Calculated properties

When a surface Hf atom (bonded to 5 O, and to C of the adsorbate; 1.6 Å below the adsorbate-free surface's top heavy atom) beside intact adsorbed C2H2 on hydroxylated monoclinic HfO₂ (1̄11) facet with 2.3 terminal OH and 2.3 μ-OH groups per nm² (surface coverage 0.76 nm⁻²) is calculated with r²SCAN+rVV10 (remark: a bond of the surface opens), the shortest bond length Hf-O is 2.07 Å, the longest bond length Hf-O is 2.13 Å and the bond length Hf-C (to the adsorbate) is 2.27 Å.
When the band of the Si-O stretch of O bonded to Hf and Si (mixed with the bend of OH bonded to Si; the higher in wavenumber of 2 such; one mode per cell) at the reacting site after the step Hf-O-H* + SiH(NMe2)3 → Hf-O-SiH(NMe2)2* + HNMe2 (earlier: HfCl4 binds at O-H and loses Cl as HCl, then H2O replaces the grafted group's Cl with OH, releasing HCl (three times)) on α-cristobalite SiO₂(101) surface with 4.9 single silanol groups per nm² (1.6 nm² per periodic cell) is calculated with rev-vdW-DF2 (remark: the product may have lower forms), the mean length of the stretching bonds is 1.617 Å.